* alpha-LiAlO₂, -0.8% equibiaxial strain in (112̄0): rigid-ion Morse (force field) energy relative to the unstrained cell 1.197 meV/atom, mean in-plane stress, positive in tension -3.059 GPa
* zinc-blende BP (F4̄3m, #216), under 10 GPa pressure: PBEsol bulk modulus 206 GPa; vs experiment: BP (diamond-like, F-43m) at ambient pressure: bulk modulus 174 GPa